compound; symmetry; theory; result; experiment
BiHLa₂NO₂SbTh₂; Pmm2; DFT-r2SCAN; "density 8.63 g/cm³; ΔE vs. competing phases 50 meV/atom; cohesive energy Ec 5.95 eV per atom; DOS at the Fermi level 0.02 per eV per atom"; -
GeLi; Imma; DFT-r2SCAN; "density 3.89 g/cm³; cohesive energy Ec 2.94 eV per atom; DOS at the Fermi level 0.189 per eV per atom"; GeLi (I41/a): density 3.75 g/cm³
NNbO₃Zr; P1̄; DFT-r2SCAN; "density 6.04 g/cm³; ΔE vs. competing phases 36 meV/atom; cohesive energy Ec 7.07 eV per atom"; -
HgMn₂NiO₆; R3; r2SCAN+U; "density 7.32 g/cm³; ΔE vs. competing phases 62 meV/atom"; -
CuPd3O4; Pmna; r2SCAN+rVV10; "density 7.79 g/cm³; ΔE vs. competing phases 2 meV/atom; cohesive energy Ec 4.27 eV per atom"; -
Bi₃O₁₁Ti₃; P2/c; DFT-r2SCAN; "density 7.87 g/cm³; ΔE vs. competing phases 44 meV/atom; cohesive energy Ec 5.39 eV per atom"; -
CuGaHgTe₃; Cm; DFT-r2SCAN; "density 6.65 g/cm³; ΔE vs. competing phases 13 meV/atom; cohesive energy Ec 2.62 eV per atom"; -
Li4Zn2GaAl; P-4m2; DFT-r2SCAN; "density 3.66 g/cm³; ΔE vs. competing phases 1 meV/atom; cohesive energy Ec 2.24 eV per atom; DOS at the Fermi level 0.23 per eV per atom"; -
Cd2SbAs; P21/c; r2SCAN+rVV10; "density 6.68 g/cm³; ΔE vs. competing phases 18 meV/atom; cohesive energy Ec 2.23 eV per atom"; -
MgTe₈; P1; r2SCAN+rVV10; "density 5.79 g/cm³; cohesive energy Ec 2.57 eV per atom"; -
ordered ZnGa₀.₅Al₀.₅; P4/mmm; DFT-r2SCAN; "density 6.10 g/cm³; ΔE vs. competing phases 72 meV/atom; cohesive energy Ec 2.27 eV per atom; DOS at the Fermi level 0.29 per eV per atom"; -
γ-MnS; P63mc; DFT-r2SCAN; "density 3.38 g/cm³; ΔE vs. competing phases -96 meV/atom; cohesive energy Ec 4.20 eV per atom"; "density 3.28 g/cm³ (γ, X-ray density); MnS (Fm-3m): cohesive energy 4.03 eV per atom"
germanium phosphide; R3̄m; DFT-r2SCAN; "density 3.79 g/cm³; cohesive energy Ec 3.64 eV per atom"; GeP (tetragonal high-pressure phase (distorted NaCl), quenched, I4mm): density 4.9 g/cm³ (X-ray density)
AsLaPd; P6₃/mmc; DFT-PBEsol; "density 8.19 g/cm³; ΔE vs. competing phases -63 meV/atom; DOS at the Fermi level 0.19 per eV per atom"; -
K2CdGeSe4; Pca21; r2SCAN+rVV10; "density 4.09 g/cm³; ΔE vs. competing phases 38 meV/atom; cohesive energy Ec 3.18 eV per atom"; -
Pd3S; Cmcm; DFT (LDA); "density 9.89 g/cm³; ΔE vs. competing phases 11 meV/atom; DOS at the Fermi level 0.27 per eV per atom"; Pd3S (orthorhombic high-temperature phase, Ama2): density 9.58 g/cm³ (quenched, direct density measurement)
Na4WO5; P-1; r2SCAN+U; "density 4.97 g/cm³; ΔE vs. competing phases -136 meV/atom"; -
ordered SiTe₀.₅S₀.₅; P1; r2SCAN+rVV10; "density 3.44 g/cm³; ΔE vs. competing phases 78 meV/atom; cohesive energy Ec 4.05 eV per atom"; -
CMgY₃; Pm3̄m; DFT-r2SCAN; "density 4.05 g/cm³; ΔE vs. competing phases -2 meV/atom; cohesive energy Ec 4.64 eV per atom; DOS at the Fermi level 0.41 per eV per atom"; -
AlCuGaNi; F4̄3m; DFT-r2SCAN; "density 7.38 g/cm³; ΔE vs. competing phases 82 meV/atom; cohesive energy Ec 4.07 eV per atom; DOS at the Fermi level 0.22 per eV per atom"; -
Li₂Na₂Zn₁₅; R3̄m; DFT-r2SCAN; "density 5.78 g/cm³; ΔE vs. competing phases 28 meV/atom; cohesive energy Ec 1.54 eV per atom; DOS at the Fermi level 0.25 per eV per atom"; -
WB2S4; P63/mmc; r2SCAN+rVV10; "density 5.01 g/cm³; ΔE vs. competing phases 17 meV/atom; cohesive energy Ec 5.41 eV per atom"; -
melanotekite (Fe₂O₉Pb₂Si₂); -; r2SCAN+U; "density 6.18 g/cm³; ΔE vs. competing phases 0 meV/atom"; density 6.3 g/cm³ (melanotekite, X-ray density, pure Fe end member)
O₁₂SiW₄; C2/c; r2SCAN+U; density 5.36 g/cm³; -